* aqueous cleavage of the Si-N bond of SiF3-NHSiH3 (a cluster model of silicon nitride) by NH2OH (by its O), with 3 extra explicit water molecules and 1 M etchant, via an associative route: ωB97M-V/C-PCM//B3LYP-D4 (remark: this method missed its lab check; in ωB97M-V/SMD it lies below a neighboring minimum, so is no barrier from that side) ΔG (separated reactants → TS5, H transfer, T = 25 °C) -10.8 kJ/mol